Computed values

At the r²SCAN level, BaSr3O4 (Cmmm) shows a lattice constant a of 7.450 Å, a lattice constant b of 10.52 Å and a lattice constant c of 3.715 Å.
According to SevenNet-0 (machine-learned potential), Al$_{3}$Ni$_{2}$CoZrHf$_{2}$ (No. 38) has a formation energy of -0.63 eV atom⁻¹.
According to GGA-PBEsol, Te substituting for At in CaHOAt (C2/m) (1 in 8) (remark: doubtful) has a total magnetization of the cell of 0.236 Bohr magnetons and a largest local spin magnetic moment μ$_{spin}$ of 0.054 Bohr magnetons.
According to GGA-PBEsol, a substitutional lithium impurity at the magnesium site (next to 2 Ir, 5 La, 4 Mg and 1 Rh) in RhIrLa$_{2}$Mg$_{4}$ (No. 38) (1-in-12 replacement) has a substitution energy E$_{sub}$ of 0.45 eV.
At the r²SCAN level, Ge substituting for Al in In2GaAlAs4 (R3m) (1 in 4) shows a substitution energy E$_{sub}$ of 1.73 eV.
According to GGA-PBEsol, the (1 0 0) surface of MnSr$_{2}$O$_{3}$Cl (No. 129) (film 3.9 angstroms in thickness) has a calculated band gap E$_{g}$ of 0.00 eV.
According to r2SCAN+rVV10, a neutral copper vacancy defect (site 2 of 3) in Cu$_{5}$NiPt$_{2}$ (No. 55) (32-atom cell, chemical potentials of the pure elements) has a formation energy of 1.44 eV.
According to HSE, the (1 0 0) surface of NbTi$_{2}$C (No. 12) (film 9.9 angstroms in thickness) has a calculated band gap E$_{g}$ of 0.00 eV.
At the rVV10 level, a substitutional nitrogen impurity at the oxygen site (site 2 of 3) in GeS$_{2}$O$_{8}$ (No. 12) (1-in-24 replacement) (remark: doubtful) shows a calculated largest energy gap near the Fermi level of 1.323 eV.
According to SG4, a substitutional indium impurity at the gallium site in GaAu$_{2}$BaGe (No. 119) (dopant: In, 11.1%) has a near-Fermi-level density of states (DOS, window half-width ≈ 0.4 eV) of 0.479 states/eV per atom.
According to GGA-PBEsol, the (11-20) surface of MgInVCl6 (P312) (9.5 Å film) (remark: doubtful: the result may have an error that comes from the set-up or the analysis) has a largest local spin magnetic moment μ$_{spin}$ of 1.919 Bohr magnetons.
At the r2SCAN+rVV10 level, the (1 0 0) surface of double perovskite OsCoSr$_{2}$O$_{6}$ (No. 87) (film 8.2 angstroms in thickness) shows a magnetic moment per atom of 0.62 μB/atom.
According to PET-MAD-S 1.6 (machine-learned potential), Sn$_{5}$PbSeS$_{5}$ (No. 1) has an atomic volume of 26.8 Å3/atom.
At the r2SCAN+D3(BJ) level, an ultrathin sheet of Na$_{2}$PdCl$_{6}$ (sodium hexachloropalladate) (No. 148) (1-layer) shows an IP of 8.22 eV.
At the HSE level, the (1 0 0) surface of SnHgTl$_{2}$Te$_{4}$ (No. 121) (film 8.4 angstroms in thickness) shows a surface energy γ of 0.11 J/m².
According to r²SCAN, a thin film exposing the (0001) face of Co$_{3}$Fe$_{2}$ (t$_{film}$ ≈ 8 Å, surface ∥ parent {111}_cubic, outermost Co → Mn) has a magnetic moment per atom of 2.73 μB/atom.
At the GGA-PBEsol level, Mo$_{6}$Ti (No. 69) shows a near-Fermi-level density of states (DOS, window half-width ≈ 0.2 eV) of 0.707 states/eV per atom.
According to GGA-PBEsol, a substitutional palladium impurity at the nickel site in Ni$_{2}$PtFe (No. 123) (1-in-16 replacement) has a near-Fermi-level density of states (DOS, window half-width ≈ 0.4 eV) of 0.933 states/eV per atom, a spin polarisation of the electronic states near the Fermi level of -54.45 %, a total magnetization of the cell of 38.17 Bohr magnetons and a largest local spin magnetic moment μ$_{spin}$ of 3.062 Bohr magnetons.
At the GGA-PBEsol level, the (100) surface of BaIrRhP2 (I-4m2) (3.9 Å film) (remark: doubtful: the cells may differ in a second way, such as a distortion that only some of them made, so their differences needn't come from the stated change) shows a WF of 4.48 eV.
At the HSE12s level, the (0 1 0) surface of Sn$_{3}$Pd$_{2}$Sr$_{3}$ (No. 12) (film 11.7 angstroms in thickness) shows a near-Fermi-level density of states (DOS, window half-width ≈ 0.2 eV) of 0.536 states/eV per atom.
According to PET-OMat-S (machine-learned potential), Co$_{3}$VZr$_{2}$ (No. 166) has a c$_{44}$ of 51.52 GPa, a VRH Poisson's ratio of 0.311, a polycrystalline longitudinal sound velocity of 5.690 km/s, a S-wave velocity of the polycrystalline material of 2.982 km/s and a Debye temperature (elastic) of 408.9 K.
At the r²SCAN level, the (0 1 0) surface of CdMgS$_{2}$ (No. 8) (film 4.1 angstroms in thickness) shows a surface energy γ of 0.49 J/m².
According to DFT-LDA, the (0 1 0) surface of Sn$_{2}$InAg$_{3}$ (No. 63) (film 8.5 angstroms in thickness) (remark: doubtful: it includes the strain energy of another functional's geometry) has a surface energy γ of 0.96 J/m².
At the GGA-PBEsol level, Ba2SrReO6 (I4/m) (remark: doubtful: the cell and its end members may not have kept one structure) shows an energy of mixing ΔE$_{mix}$ (reference states: Ba$_{3}$ReO$_{6}$ and Sr$_{3}$ReO$_{6}$, both in space group I4/m) of -74.61 meV atom⁻¹.